compound & space group & case & functional & remark & result \\
\hline
interstitial H near the a-La$_{2}$O$_{3}$/a-HfO$_{2}$ interface & - & inside the amorphous La$_{2}$O$_{3}$ film, 5.3 Å off interface 2, +1 state bonded to 1 lanthanum and 1 oxygen, -1 state bonded to 3 lanthanum & DFT-HSE06 & one site in one model & total spin moment in charge state -1 0.00 μB; shortest bond distance from the H atom, to a neighbouring La, charge state -1 2.413 Å; Q(H) from IAO analysis, charge state -1 -0.30 e \\
amorphous GeSe2 & - & reaction Ge-Se + H2S → Ge-SH + H-Se of one molecule with one Ge-Se bond, lowest found in a search over such bonds & r2SCAN+rVV10 & barely checked against measurements; a learned potential made the glass; probably about 0.2 eV too low, to judge by coupled cluster on molecules; the attacked bond doesn't fully break & energy of the activated complex relative to the free gas and the bare glass 0.40 eV \\
amorphous SiO$_{2}$ on an amorphous InGaZnO$_{4}$ substrate (structural model 2) & - & O atom (bonded to 1 H at 0.97 Å, 2 Zn at 1.97 to 2.00 Å and 1 In at 2.44 Å; bonded to the added H; 1.1 Å into the amorphous InGaZnO4 from the interface) at an O vacancy with added H (charge +3; 0.3 Å into the amorphous InGaZnO4 from the interface) in a stack & r2SCAN ΔSCF on HSE06 geometries & atoms' shifts narrowly missed their lab check; one small model of the interface; includes a wider rearrangement of the stack; atoms move off their sites; the passivant doesn't stay bonded at the defect & O 1s binding energy shift relative to the average inside the defect-free amorphous InGaZnO$_{4}$ 2.97 eV \\
amorphous In-Ga oxide (In:Ga = 1:2) & - & In atom (bonded to 6 O; 3.23 Å from the defect) at interstitial H (charge -1; as a hydroxyl; nearest metals Ga at 2.4 Å, Ga at 2.5 Å, Ga at 2.7 Å, Ga at 2.8 Å and In at 3.2 Å) & LAK on r2SCAN geometries & such values missed their lab check, which had only other elements; a learned potential made the glass; it may ionize in a larger cell; metals trap two of the electrons, and in HSE06 such forms are almost never as stable as charge +1 & ¹¹⁵In quadrupole coupling C_Q (eQV_zz/h) 144 MHz \\
α-Ga$_{2}$O$_{3}$ (R-3c) doped with Ti on 6.25% of the Ga sites (2.6×10²¹ cm⁻³) & - & periodic array of neutral dopants, undoped r2SCAN lattice, site symmetry 1, no SOC & HSE06 on r2SCAN geometries & not checked against measurements; another form is close in energy, and other methods may prefer it & average majority-spin Ti d-level energy in the conduction band above the valence-band edge 6.37 eV; bottom edge of the Ti d level (majority spin) in the CB relative to the VBM 6.25 eV; E$_{top}$ − E$_{VBM}$ of the majority-spin Ti d resonance in the conduction band 6.56 eV; fractional occupation of the majority-spin Ti d level in the CB 0.0 %; PDOS weight on Ti of the majority-spin Ti-d conduction-band level 78 % \\
H-terminated Si(001)-(2×1) under +1.5% biaxial strain & - & neutral Sb atom on Si's site, A$_{cell}$ = 2.44 nm² & r2SCAN+rVV10 & - & mean length of the Sb atom's bonds to the host (in the top atomic layer) 2.60 Å; mean length of the Sb atom's bonds to the host (in the second atomic layer) 2.60 Å; mean length of the Sb atom's bonds to the host (in the top atomic layer, without that site's H) 2.64 Å \\
diamond-cubic Ge & Fd-3m & As on Ge's site next to interstitial H, at the measured lattice, charge 0, C3v symmetry & RPBE & the cell may be too small & H–Ge bond length at the defect (64-site supercell, single k-point) 1.625 Å \\
monoclinic ZrO2 & P21/c & Ba on Zr's site, charge -1, spin 1/2, about C1 symmetry, nucleus: Zr with 7 O at 2.01 to 2.74 Å, 2.74 Å from the atom with the most spin & DFT-HSE06 & this charge is never the stable one; the isotropic part is numerically unsure by about 3 MHz; the isotropic part lacks core polarization & smallest-magnitude principal value of the ⁹¹Zr hyperfine tensor 9.41 MHz; intermediate-magnitude principal value of the ⁹¹Zr hyperfine tensor 9.93 MHz; largest-magnitude principal value of the ⁹¹Zr hyperfine tensor 10.6 MHz \\
gallium(III) nitride (GaN) & - & interstitial gold atom (Au$_{\mathrm{i}}$), charge 0, spin 1/2, about C1 symmetry, nucleus: Au with 2 N at 1.99 to 2.04 Å and 5 Ga at 2.29 to 2.69 Å, part of the defect, 2.29 Å from the atom with the most spin & DFT-HSE06 & transition-metal guests' couplings missed their lab check & A$_{iso}$(¹⁹⁷Au) 10.7 MHz; ¹⁹⁷Au anisotropic hyperfine coupling b (A$_{∥}$ = a + 2b) 0.80 MHz \\
layer of (100)-oriented o-Hf$_{0.5}$Zr$_{0.5}$O$_{2}$ with an amorphous SiO$_{2}$ underlayer & - & O atom (bonded to 2 Hf at 2.12 to 2.19 Å and 2 Zr at 2.14 to 2.29 Å; 2.4 Å from the defect's centre; 5.1 Å into the orthorhombic Hf0.5Zr0.5O2 from the interface) at an O vacancy (charge 0; 5.9 Å into the orthorhombic Hf0.5Zr0.5O2 from the interface) in a stack & HSE06 ΔSCF & atoms' shifts narrowly missed their lab check; one small model of the interface; the alloy is an ordered stand-in & O 1s BE shift with respect to the mean line of pristine o-Hf$_{0.5}$Zr$_{0.5}$O$_{2}$ 0.27 eV \\
amorphous In-Zn mixed oxide with a molar In-to-Zn ratio of 1:5 & - & O atom (bonded to 4 Zn; 3.04 Å from the defect) at interstitial H (charge -1; as a hydroxyl; nearest metals Zn at 2.2 Å, Zn at 2.3 Å, Zn at 2.4 Å, Zn at 2.4 Å and Zn at 2.5 Å) & LAK on r2SCAN geometries & such values missed their lab check; a learned potential made the glass; metals trap two of the electrons, and in HSE06 such forms are almost never as stable as charge +1; includes a lasting rearrangement of the glass & ¹⁷O quadrupole coupling C_Q (eQV_zz/h) 1.80 MHz \\
a-HfO$_{2}$ on a-InGa$_{3}$Zn$_{2}$O$_{8}$ & - & In atom (bonded to 4 O at 2.02 to 2.10 Å; 3.0 Å from the defect's centre; 5.4 Å into the amorphous InGa3Zn2O8 from the interface) at an O vacancy with added 2 H (charge +2; 5.9 Å into the amorphous InGa3Zn2O8 from the interface) in a stack & r2SCAN ΔSCF on HSE06 geometries & atoms' shifts narrowly missed their lab check; one small model of the interface; includes a wider rearrangement of the stack; atoms move off their sites; the passivant doesn't stay bonded at the defect & In 3d binding energy shift relative to the average inside the defect-free amorphous InGa$_{3}$Zn$_{2}$O$_{8}$ 0.48 eV \\
the reaction CoH(PF3)4* → Co(PF3)4* + H* on Co/Si-terminated CoSi(100) precovered with 10.2 H per nm² & - & 1.56 nm² cell & RPBE//rev-vdW-DF2 & the barrier may be too high, as the path starts above the reactants' lowest state; no saddle, and the path may rise further & E$_{max}$ of the proposed path vs. gas-phase reactant 1.47 eV \\
amorphous In-Ga-Zn-O (In:Ga:Zn = 2:3:1) & - & In atom (with a share of the trapped electrons; neighbours O at 2.12, 2.19, 2.24 and 2.45 Å; nearest metal Zn at 2.67 Å; 4.18 Å from the defect) at interstitial H (charge -1; as a hydroxyl; nearest metals Ga at 2.3 Å, In at 2.8 Å, In at 2.8 Å, In at 2.9 Å and Ga at 2.9 Å) & r2SCAN ΔSCF & not checked against measurements; a learned potential made the glass; metals trap two of the electrons, and in HSE06 such forms are almost never as stable as charge +1; includes a lasting rearrangement of the glass; without the cell's charged background, about 0.2 eV higher per unit of positive charge & In 3d core-level shift (CLS) from the mean In binding energy in the pristine film -0.01 eV \\
c-indium sesquioxide & - & manganese dopant on an indium site (Mn$_{\mathrm{In}}$), C2-symmetric In site, charge +1, 3 unpaired electrons, free-carrier scattering excluded, 1×10²⁰ defects cm⁻³, 300 K, RTA & PBEsol (partly with r2SCAN force constants) + T-matrix and Boltzmann transport & the same calculation in r2SCAN missed its lab check on dopants that give free carriers; the defect's scattering is probably a little low; leaves out scattering by the defect's spin or reorientation & phonon frequency at 50% cumulative lattice thermal conductivity 1.4 THz; mean free path below which phonons carry 50% of the heat 130 nm \\
amorphous In-Ga-Zn-O (In:Ga:Zn = 3:1:2) & - & O atom (bonded to 4 In; 2.94 Å from the defect) at an O vacancy (charge 0; the missing O was bonded to 3 In and 1 Ga; nearest metals In at 1.5 Å, Ga at 1.8 Å, In at 2.3 Å, In at 2.4 Å and Zn at 3.0 Å) & HSE06 on r2SCAN geometries & such values missed their lab check; a learned potential made the glass; it may ionize in a larger cell & ¹⁷O quadrupole coupling C_Q (eQV_zz/h) -2.50 MHz \\